First-principles data

vdW-DF-cx predicts that Mo<sub>2</sub>SeTe<sub>3</sub> (#31) has an electron band mass of 0.53 m0.
r2SCAN predicts that InB2AlP4 (Amm2) has an electron band mass of 0.51 m0.
PBE+D3(BJ) predicts that Bi<sub>3</sub>SbSe<sub>2</sub>Te<sub>4</sub> (#8) (remark: doubtful: the gap is so narrow that the bands may be inverted) has an electron band mass of 0.10 m0.
rev-vdW-DF2 gives NiV<sub>2</sub>O<sub>6</sub> (nickel metavanadate) (#12) (remark: doubtful) an electron band mass of 4.10 m0.
PBE+D3(BJ) predicts that SiS<sub>2</sub> (silicon disulfide) (#137) has an electron band mass of 0.38 m0.
rev-vdW-DF2 predicts that Be<sub>2</sub>BrCl<sub>3</sub> (#8) has an electron band mass of 0.41 m0.
PBE gives LaSc<sub>3</sub>Co<sub>4</sub>Te<sub>4</sub> (#215) an electron band mass of 0.65 m0.
r2SCAN+D3(BJ) gives a 2D sheet of Ga<sub>2</sub>TeSe (#186) (thickness of 4 layers) (remark: doubtful) an electron band mass of 0.16 m0.